DFT results

monolayer CuYP₂Se₆ with a CuInP₂S₆-type structure, in a form with no polar shift, on its own relaxed lattice | PBEsol (remark: not checked against measurements) | E − E_polar: 35.85 meV per 10-atom cell
monolayer CuAlP₂Se₆ with a CuInP₂S₆-type structure, in a form that is antipolar, with alternate rows of cells reversed, on the polar form's lattice | LDA (remark: not checked against measurements) | E − E_polar: -76.9 meV per 10-atom cell